gallium aluminum phosphide (GaAl₆P₇) (R3m, No. 160)
functional: vdW-DF3-opt2
average volume per atom: 20.7 Å^3/atom

Al3NP2 (P-4m2), +1.5% uniaxial strain along [001]
functional: r2SCAN meta-GGA
average volume per atom: 16.5 Å^3/atom